Simulation summary

PBEsol run on Zr₄IrGa (#97), (100) face, d_slab = 16.5 Å finished: surface energy γ = 2.1 J/m^2
PBEsol run on Y4SiSbTe2 (P2/m), P substituting for Te (site 2 of 2), 8.33% P finished: D(E) averaged from about 0.4 eV below to about 0.4 eV above EF = 0.262 states/eV per atom
AM05 run on MAX-phase Mo₂GaC, zinc incorporated on the gallium sublattice (ZnGa), on 1 of 8 sublattice sites finished: D(E) averaged from about 0.4 eV below to about 0.4 eV above EF = 0.580 states/eV per atom
r2SCAN run on Al2PSb (Pmn21) finished: B0 = 69 GPa
r2SCAN+D3(BJ) run on AgP₂VS₆ (#13), atomically thin sheet, 1 layer thick (remark: not the ground state) finished: EA = 5.9 eV
r2SCAN run on Ti6CoCu5 (Cmm2), (010) surface, 6.5 Å film finished: D(E) averaged from about 0.2 eV below to about 0.2 eV above EF = 0.782 states/eV per atom
WC run on Sc₃BiSbTe (#5) finished: D(E) averaged from about 0.4 eV below to about 0.4 eV above EF = 0.489 states/eV per atom
PBEsol run on HfZrAsP (#164), neutral phosphorus on the arsenic site (PAs), 32 atoms per supercell, pure elements as reference finished: E_form = -0.3 eV
r2SCAN run on CoSe (P-3m1) finished: D(E) averaged from about 0.4 eV below to about 0.4 eV above EF = 0.930 states/eV per atom
vdW-DF3-opt1 run on K₂AuBr₄ (#123) finished: calculated electronic band gap = 0.0 eV
HSE06 run on In₅GaN₄As₂ (#1), tin incorporated on the arsenic sublattice (SnAs) (next to 1 Ga and 3 In), on 1 of 4 sublattice sites finished: substitution energy E_sub = 1.9 eV
HSE06 run on Y₃PdZn₃Si₂ (#157), neutral palladium self-interstitial (Pdᵢ), simulation box of 27 atoms finished: D(E) averaged from about 0.4 eV below to about 0.4 eV above EF = 0.329 states/eV per atom